Compound  Symmetry  System  Functional  Remark  Volume [Å³/atom]
GaAlAsSb  P3m1, #156  -  PET-MAD-S 1.6 (machine-learned potential)  -  25.9
PbSrTi$_{2}$O$_{6}$  P4mm, #99  uniaxial strain ε = -3% along [110]  rVV10  doubtful: it relaxed to a cell whose proportions differ from the given one's by over 8%  12.5